gas-phase EI fragmentation pathway WSCl₂ + e⁻ → WSCl + Cl⁺ + 2e⁻ / ωB97M-V//ωB97X-D3(BJ) (remark: not checked against measurements; a ground state's spin is unsure) / 0 K thermochemical threshold energy 17.53 eV
amorphous Ga-Zn oxide (Ga:Zn = 5:1), Ga atom (neighbours O at 1.83, 1.85 and 1.92 Å; nearest metal Ga at 2.79 Å; 1.84 Å from the defect) with the most spin in its sphere at an O vacancy holding one H (charge 0; as H on metal; the missing O was bonded to 2 Ga and 1 Zn; nearest metals Ga at 1.6 Å, Ga at 1.8 Å, Zn at 2.2 Å, Ga at 2.9 Å and Ga at 3.1 Å) / HSE06 on r2SCAN geometries (remark: a learned potential made the glass; it may ionize in a larger cell; this form is never the stable one in HSE06) / s contribution to the local spin moment in the PAW sphere 0.158 electrons / np↑ − np↓ within the atomic PAW sphere 0.115 electrons / nd↑ − nd↓ in the atom's PAW sphere 0.009 electrons
beta-gallium(III) oxide (space group C2/m, #12), cobalt replacing gallium (Co_Ga), charge -1, spin 3/2, on the Ga site with 6 O at a mean 2.00 Å, about Cs symmetry, nucleus: Ga with 6 O at 1.89 to 2.12 Å, 3.02 Å from the atom with the most spin, mean of 2 alike / DFT-HSE06 / e²qQ/h for ⁶⁹Ga -7.72 MHz / quadrupolar asymmetry parameter ηQ 0.25 / Voronoi atomic spin population ρ 0.000 electrons / atomic s spin population ρs (PAW sphere) -0.001 electrons
Mo(CO)₃* dissociation to Mo(CO)₂* + CO* on Si-terminated MoSi₂(112) (tetragonal phase) / harmonic transition-state theory on optB88-vdW//rev-vdW-DF2 (remark: the same calculation in rev-vdW-DF2 missed its lab check on barriers) / log₁₀ of the forward rate constant kf (s⁻¹) at 200 °C 5.0 / log₁₀ of the forward rate constant kf (s⁻¹) at 300 °C 6.3 / log₁₀ of the forward rate constant kf (s⁻¹) at 400 °C 7.3 / log10(k_rev/s⁻¹) at 300 °C, per site at unit coverages 10.5
reaction Si₃H₈* + Cl* → SiH₃SiH₂SiH₂* + HCl* on Si-terminated Mo₃Si(110) / r2SCAN+rVV10//rev-vdW-DF2 (remark: not checked against measurements; an adsorbate has partly split) / reaction energy at infinite separation of the adsorbed species 0.76 eV
gas-phase ion-pair formation e⁻ + MoO2Cl2(NMe3) → MoO2Cl(NMe3)⁺ + Cl⁻ + e⁻ / B2GP-PLYP-D3(BJ)//ωB97X-D3(BJ) (remark: not checked against measurements) / 0 K thermochemical threshold energy 6.74 eV
α-cristobalite SiO₂(101) with 4.9 single Si-OH groups per nm², reaction O-Hf(NEtMe)3* + H2Se → O-Hf(NEtMe)2(SeH)* + HNEtMe (co-reactant's ligand exchange; following O-H* + Hf(NEtMe)4 → O-Hf(NEtMe)3* + HNEtMe; the grafted Hf is bonded to one O and one OH of the surface), surface cell area 1.63 nm² / transition-state theory on rev-vdW-DF2//r2SCAN+rVV10 (remark: r2SCAN+rVV10 missed its lab check on barriers; a lower path may exist) / log10 of the reaction rate per free site in s⁻¹ from the gas at 1 Torr and 100 °C -1.0 / log10 of the reaction rate per free site in s⁻¹ from the gas at 1 Torr and 200 °C -0.4 / log10 of the reaction rate per free site in s⁻¹ from the gas at 1 Torr and 300 °C 0.1 / log10 of the reaction rate per free site in s⁻¹ from the gas at 1 Torr and 400 °C 0.4 / log10[k(100 °C)/s⁻¹], starting from the adsorbed state 4.5 / log10[k(200 °C)/s⁻¹], starting from the adsorbed state 6.1
a single Co adatom on Ru(0001) under 1.5% of biaxial tension / RPBE (remark: not checked against measurements) / surface migration energy by the hopping mechanism, easiest direction 0.275 eV
R-type 2L-MoSe₂ in a sliding-induced stacking transition from AbA BcB to AbA CaC, stacking notation starts at the bottom, capitals mark anions / DFT (LDA) (remark: not checked against measurements) / single-layer 2D elastic constant C11 124.4 N/m / single-layer 2D elastic constant C12 26.0 N/m
inward diffusion of O at the Si-terminated C54-TiSi2(111) surface, axes a < b < c, the most weakly bound atom of an adsorbed layer of 4.4 O atoms/nm² (3 per cell), with the others left on the surface, from its most stable site on the surface to that up to 2.15 Å deep / RPBE on rescaled rev-vdW-DF2 geometries (remark: not checked against measurements; the clean surface is partly reconstructed) / ZPE-uncorrected overall barrier 1.47 eV
paratellurite (tellurium dioxide), arsenic replacing oxygen (As_O) / r2SCAN with HSE06 band edges (remark: a further charge may be stable; this method missed its lab check) / highest stable charge state 3 e / lowest charge state that is stable -1 e
amorphous In-Ga-Zn-O (In:Ga:Zn = 10:1:1), O atom (bonded to 4 In; 3.27 Å from the defect) at an O vacancy holding one H (charge +1; as H on metal; the missing O was bonded to 3 In; nearest metals In at 2.1 Å, In at 2.2 Å, In at 2.3 Å, In at 3.5 Å and In at 3.8 Å) / HSE06 on r2SCAN geometries (remark: such values missed their lab check; a learned potential made the glass) / ¹⁷O C_Q 3.29 MHz
zinc-blende ZnSe (space group F-43m) / DFT-r2SCAN / on-site IFC of Zn (isotropic) 6.2 eV/Å²
isolated system of one neutral lithium atom and one neutral titanium atom, lowest electronic state found, head-on collision, vs. center-of-mass energy / scalar-relativistic MP2 (remark: not checked against measurements) / minimum approach distance at an energy of 1000 eV 0.2535 Å / minimum approach distance at an energy of 3000 eV 0.1385 Å
Hf(OMe)4 adsorbed on amorphous HfO2 with 6.7 OH per nm², 0.84 intact molecules per nm² / rev-vdW-DF2//r2SCAN+rVV10 (remark: not checked against measurements; one small patch, and a learned potential made the glass; counts from the monomer, though the vapour can be largely dimers) / E_ads (negative for stable adsorption) -2.75 eV
low-density a-InGaZnO₄ (ρ = 4.75 g/cm³), Zn atom (bonded to 3 O; 3.69 Å from the defect) at interstitial H (charge -1; as a hydroxyl; nearest metals Ga at 2.3 Å, Zn at 2.4 Å, In at 2.6 Å, Zn at 2.9 Å and In at 3.0 Å) / LAK on r2SCAN geometries (remark: such values missed their lab check; a learned potential made the glass; metals trap two of the electrons, and in HSE06 such forms are almost never as stable as charge +1) / C_Q(⁶⁷Zn) 49.5 MHz
the gas-phase reaction MgCp2 + H2O → MgCp(OH) + CpH / ωB97M-V//PBE0-D3(BJ) (remark: not checked against measurements; the saddle lies below the separated products; the barrier from the reactants' complex may be much higher) / enthalpy of activation at 298 K (one step, relative to separated reactants) 24.5 kJ mol⁻¹ / GTS − ΣG(separated reactants) at 298 K and 1 bar, one step 63 kJ mol⁻¹ / GTS − ΣG(separated reactants) at 500 K and 1 bar, one step 90 kJ mol⁻¹ / GTS − ΣG(separated reactants) at 700 K and 1 bar, one step 117 kJ mol⁻¹
isolated system of one neutral helium atom and one neutral oxygen atom, ΔE = E_pair − ΣE_atom, lowest electronic state identified / scalar-relativistic ωB97M-V (remark: not checked against measurements) / interaction energy at a separation of 2 Å 0.121 eV / interaction energy at a separation of 2.2 Å 0.046 eV / interaction energy at a separation of 2.4 Å 0.015 eV
gas-phase reaction [Ti(NH2)4]2 → 2 Ti(NH2)4 / a collision-limit estimate on r2SCAN-D4//PBE0-D3(BJ) (remark: not checked against measurements) / upper limit of log10 k∞ (k∞ in s⁻¹) at 200 °C 10.7 / upper limit of log10 k∞ (k∞ in s⁻¹) at 300 °C 12.6
amorphous In-Ga-Zn oxide (In:Ga:Zn = 1:3:2), O atom (of a hydroxyl; neighbours Ga at 1.99 Å (which has 5 O), Ga at 2.00 Å (4 O), In at 2.44 Å (6 O); H at 0.970 Å; 0.97 Å from the defect) at interstitial H (charge +1; as a hydroxyl; nearest metals Ga at 2.5 Å, Ga at 2.6 Å, In at 2.9 Å, In at 3.3 Å and Zn at 3.5 Å), 1 eV broadening, energy scale calibrated to ZnO's measured peak / r2SCAN with half a core hole (remark: such values missed their lab check; a learned potential made the glass) / oxygen K-edge photoabsorption onset (defined by σ reaching 0.25 Mb) 534.23 eV / O K-edge XAS centroid (528–548 eV) 540.12 eV / O K-edge XANES peak energy (peak 1 of 2) 537.1 eV / photon energy of O K-edge absorption peak 2 of 2 545.9 eV
NbN (space group P-6m2), dissolved Cu, rich limits set by the pure elements or spontaneous vacancies, ignoring other compounds / PBEsol on r2SCAN geometries (remark: the same calculation in r2SCAN missed its lab check) / Q (V_Nb mechanism, equilibrium, Nb-rich, from the most stable site) 5.71 eV / equilibrium activation energy for diffusion by the N vacancy mechanism, relative to its most stable site (Nb-rich limit) 5.38 eV / equilibrium activation energy for diffusion by the Nb vacancy mechanism, relative to its most stable site (N-rich limit) 3.04 eV / Q (V_N mechanism, equilibrium, N-rich, from the most stable site) 13.37 eV
aqueous oxidation of the Si-H bond of Si(NH2)3-H (a cluster model of hydrogen-rich nitride or polysilazane) by H2O2, reactants plus 3 explicit H2O, etchant conc. 1 M, multistep oxidative route / ωB97M-V/SMD//B3LYP-D4 (remark: this method missed its lab check) / ΔGRC relative to isolated reactants (T = 25 °C) 15.0 kJ mol⁻¹ / free energy of intermediate 1 (adduct) at 25 °C with respect to the separated reactants -13.0 kJ mol⁻¹ / Gibbs free energy of the second transition state (H transfer) relative to the separated reactants at 25 °C 7.8 kJ mol⁻¹ / ΔG(IM2) relative to isolated reactants (adduct, T = 25 °C) 1.1 kJ mol⁻¹ / Gibbs free energy of TS3 (Si-O bond formation) relative to the separated reactants at 25 °C 52.8 kJ mol⁻¹ / free energy of adduct intermediate IM3 with respect to the isolated reactants at 25 °C 52.6 kJ mol⁻¹
one Pt atom on free-standing monolayer h-BN with a 21.8° tilt boundary of pentagons and heptagons, with B-B bonds, where it lands from above / r2SCAN+rVV10 / Pt Bader charge -0.94 e / Hirshfeld magnetic moment of Pt 0.00 μ_B / net spin moment 0 μ_B / minimum Pt–B separation 1.97 Å
the reaction SiClCH2CHCH2* → CH2CHCH2* + SiCl* on Si-terminated CoSi2(111) / RPBE//rev-vdW-DF2 / forward barrier Ea,fwd, referenced to the adsorbed reactant 0.90 eV
AlClI2 adsorbed on Al-terminated Al3Ta(110) / RPBE//rev-vdW-DF2 (remark: the same calculation in rev-vdW-DF2 missed its lab check) / adsorption energy (negative values indicate binding) -1.55 eV / formation energy (reference phases: Al(s), HCl(g), HI(g), H₂(g)) -4.29 eV
silicon (100) surface, 2×1 dimer reconstruction, with one chlorine atom on each dimer atom, SnCl4 adsorbed, 1.18 nm² surface unit cell / optB88-vdW//r2SCAN+rVV10 (remark: not checked against measurements) / molecular adsorption energy, E(surface + molecule) − E(surface) − E(molecule) -0.44 eV
wurtzite cadmium selenide (space group P6₃mc, #186), magnesium replacing cadmium (Mg_Cd) / r2SCAN+rVV10 / Bader charge of the Mg atom in charge state 0 1.65 e
gas-phase reaction CoCp2 + NH3 → CoCp(NH2) + CpH / ωB97M(2)//PBE0-D3(BJ) (remark: not checked against measurements; the saddle lies below the separated products; a ground state's spin is unsure; the products need a change of spin; the barrier from the reactants' complex may be much higher) / enthalpy of activation at 298 K (one step, relative to separated reactants) 171.3 kJ mol⁻¹
H₂O on Rh(111) / r2SCAN+rVV10//rev-vdW-DF2 (remark: the same calculation in rev-vdW-DF2 missed its lab check on binding energies; the slab's lower magnetic state isn't used) / ΔG of adsorption at 200 °C and a pressure of 10 Pa, harmonic adsorbate model 0.40 eV / ΔG of adsorption at 300 °C and a pressure of 10 Pa, harmonic adsorbate model 0.61 eV / ΔG of adsorption at 400 °C and a pressure of 10 Pa, harmonic adsorbate model 0.81 eV
second intermediate in the aqueous cleavage of the Si-H bond of SiH2(SiH3)-H (a cluster model of silicon) by OH⁻, 3 further explicit waters, etchant at 1 mol/L, associative path; at this point: with the bond broken and a new group on the center / B3LYP-D4/C-PCM / r(Si–H_leaving) 3.407 Å / Si–O distance to the incoming group 1.654 Å / angle between the newly bound group and the leaving group at the reaction center 38 degrees
aluminum nitride, arsenic replacing aluminum (As_Al), charge -1, spin 1/2, about Cs symmetry, nucleus: N with 4 Al at 1.88 to 1.90 Å, 3.33 Å from the atom with the most spin, mean of 2 alike / DFT-HSE06 (remark: this charge is never the stable one) / Np↑ − Np↓ in the atom's PAW sphere 0.009 electrons
amorphous In-Ga-Zn-O (In:Ga:Zn = 1:2:1), In atom (bonded to 6 O; 3.81 Å from the defect) at an O vacancy holding one H (charge +1; as H on metal; the missing O was bonded to 1 In, 2 Ga and 1 Zn; nearest metals Ga at 1.8 Å, In at 2.0 Å, Ga at 2.5 Å, Zn at 2.6 Å and Ga at 3.7 Å) / DFT-r2SCAN (remark: such values missed their lab check, which had only other elements; a learned potential made the glass) / C_Q (e²qQ/h) of ¹¹⁵In -112 MHz / ηQ 0.81